Computed values

PBEsol against the same structure relaxed again gives orthorhombic RhTiAs (Pnma) (compare: structure) a relative energy ΔE_PBEsol referenced to the lower-energy structure reported for the trial of -35 meV per atom.